Calculated properties

Within r²SCAN+U, FeLiSi₂O₆ (P2₁) is found to have a formation energy from the elements of -2.56 eV per atom.
Within r²SCAN, RhCa₃O₆ (P2₁/c) is found to have a computed VBM–CBM gap of 0.46 eV.
Within r²SCAN, MgGeB₂O₆ (P3̄1c) is found to have an energy above the convex hull of competing phases of 19 meV/atom.
Within GGA-PBE, TiFe₂NiO₆ (R3) is found to have a crystal density of 5.11 g/cm3, an energy above the convex hull of competing phases of 88 meV/atom and a cohesion energy of 5.49 eV per atom.
Sc₃SiC₄ (Immm) (nonmagnetic calculation) was studied in r²SCAN, where its crystal density equals 3.94 g/cm3, its cohesion energy equals 6.37 eV per atom and its density of states at the Fermi level equals 0.25 per eV per atom.
Within r²SCAN, Cs3BaAsI2 (P-6m2) is found to have a computed minimum vertical gap between the valence and conduction bands of 1.43 eV.
Within r²SCAN+rVV10, MnK₂O₃ (Cmcm) is found to have a maximum on-site magnetic moment of 2.43 μ_B, a magnetic polarization J of 0.00 T and an energy gain of the FM state over the most stable alternative spin configuration of -145.8 meV per magnetic atom.
Er3O4I (Cmcm) was studied in GGA-PBE, where its V/N equals 17.5 Å³/atom.